First-principles data

crystal & system & functional & remark & vibrational frequency in the harmonic approximation [cm⁻¹] \\
\hline
Q³ α-cristobalite SiO$_2$(101) surface (4.9 SiOH nm⁻²) & band of the Hf-Cl stretch of Cl bonded to Hf (mixed with the Hf-O stretch of OH bonded to Hf and Sn; one mode per cell) at the reacting site after the step Sn-O-H* + HfCl4 → Sn-O-HfCl3* + HCl (earlier: SnCl4 binds at O-H and loses Cl as HCl, then H2O replaces the grafted group's Cl with OH, releasing HCl (three times)), A$_{cell}$ = 1.6 nm² & rev-vdW-DF2 & such values missed their lab check in r2SCAN+rVV10; the product may have lower forms; less sure, as it couples to atoms that were held & 380 \\